First-principles data

GGA-PBEsol predicts that monoclinic Li<sub>4</sub>Mg (C2/m, monoclinic) ((001) in-plane biaxial strain of -3%) has an electronic density of states near the Fermi level (within about 0.2 eV) of 0.486 states/eV per atom, an energy relative to the unstrained structure of 4.391 meV per atom and an average in-plane normal stress (+ tensile, − compressive) of -0.920 GPa.